Calculated properties

We ran DFT (PBEsol) on N substituting for O (site 3 of 5) in NbVO5 (Cc) (3.33% N) and found that its net spin moment of the cell is 1 μB and its largest spin moment on one atom is 0.489 μB.

We ran DFT (PBEsol) on Si at the As position (Si_As) (site 2 of 2) in CrAsBr (R3m) (25% Si substitution) and found that its net spin moment of the cell is 8.986 μB and its largest spin moment on one atom is 2.375 μB.